Calculated properties

We ran DLPNO-CCSD(T)/CBS//B3LYP-D4 plus ωB97M-V/SMD solvation on the aqueous-phase oxidation of In(OH)2(H2O)-PH2 (a model cluster for InP) with H2O2 at the In-P bond (3 more waters included explicitly, 1 mol dm⁻³ etchant, oxidation proceeds stepwise) (remark: this method missed its lab check; the change with temperature is unreliable; the metal has fewer neighbors than in many solids, so may react far more easily than its film; the metal may hold too few waters; ωB97M-V's barriers on metals are below measured ones) and found that its log10 of the Eyring rate per bond in s⁻¹ (80 °C, 1 mol/L of etchant) is -2.4. We ran LAK on r2SCAN geometries on an In atom (bonded to 6 O; to 5 O without the defect; 2.49 Å from the defect) at interstitial H (charge +1; as a hydroxyl; nearest metals In at 2.5 Å, In at 2.7 Å, In at 2.7 Å, In at 2.9 Å and In at 3.0 Å) in amorphous In-Ga oxide (In:Ga = 3:1) (remark: such values missed their lab check, which had only other elements; a learned potential made the glass; includes a lasting rearrangement of the glass) and found that its quadrupole coupling C_Q of ¹¹⁵In is 175 MHz. When the Σ13 (510)[001] symmetric tilt grain boundary in fcc Ag is calculated with r²SCAN (remark: not checked against measurements), the work of separation to the crystal's plain, relaxed faces is 1.60 J/m² and the work of cleaving the perfect crystal on the boundary's planes is 2.15 J/m². When the reaction Mo(PhEt)2 → Mo(PhEt)* + PhEt* (Mo(PhEt)2 = bis(ethylbenzene)molybdenum) at a full inhibitor layer of butanethiol (bound by BuSH → C4H9S* + ½ H2; 5.9 per nm²), less one molecule per cell, on bare Mo(110) (1.54 nm² cell) is calculated with r2SCAN+rVV10 (remark: not checked against measurements; a structure isn't fully relaxed; from a constrained structure, not a true saddle; the inhibitors move aside, over an unknown barrier), the transition-state energy (relative to the separated reactants) is 8.10 eV and the shift of the transition-state energy by the inhibitor (inhibited less uninhibited surface, each at its best site) is 11.36 eV. When a C atom (in C4H12NSi; bonded to 3 H and C; one of 3 alike) of reacted SiH2(NHtBu)2 (split into C4H12NSi (on Hf and O) and C4H10N (on Hf)) on bare monoclinic HfO2(-111) (coverage 0.76 per nm²) is calculated with PBEsol ΔSCF on r2SCAN+rVV10 geometries (remark: not checked against measurements; other products may be lower), the core-level C 1s binding-energy shift (relative to C bonded to 3 H and C in gaseous SiH2(NHtBu)2) is 0.23 eV. When a shorted BaTiO3-based FeCAP (P4mm phase, (001) orientation) with Au(001) electrodes (17 cation planes thick, ending in TiO2, fcc Au strained to fit the film, abrupt single-domain model) is calculated with r2SCAN+rVV10 (remark: the same calculation in HSE06 missed its lab check; sensitive to the k-mesh; carriers spilled into the film in r2SCAN+rVV10, so barriers and fields reflect a pinned band edge, not the interface), the electron barrier (interface that the polarization points away from) is -0.08 eV, the electron barrier (interface that the polarization points toward) is -0.25 eV, the hole barrier (interface that the polarization points away from) is 2.28 eV and the hole barrier (interface that the polarization points toward) is 2.45 eV. When the gas-phase dissociation SeCl(OiPr) → Se(OiPr) + Cl is calculated with ωB97M-V//ωB97X-D3(BJ) (remark: not checked against measurements), the bond dissociation energy at 0 K is 2.62 eV. We ran rev-vdW-DF2 on HCOOH on a TiN(111) slab whose next N layer is fully exchanged for O (molecular adsorption, coverage 1.08 nm⁻²) (remark: an idealized termination; at best metastable, as a reacted form is lower in r2SCAN+rVV10; a bond of the surface opens) and found that its shortest bond from adsorbate O to surface Ti is 2.02 Å.